Crystal & Space group & Theory & Result \\
\hline
rock-salt NbC & Fm-3m & DFT-r2SCAN & share of sunlight that a flat surface absorbs 38 %; plasmonic quality −ε1/ε2 at 633 nm 0.20; reflectance at 633 nm 47 %; transmittance of daylight through a film 10 nm thick 41 %; contrast of the reflectance between polarisations at 633 nm 0 points; ratio of the second-greatest to the greatest of the three principal plasma energies 1 \\
orthorhombic Th2NiAs2Po4 & Amm2 & r²SCAN+rVV10 & share of sunlight that a flat surface absorbs 41 %; plasmonic quality −ε1/ε2 at 633 nm 0.00; reflectance at 633 nm 52 % \\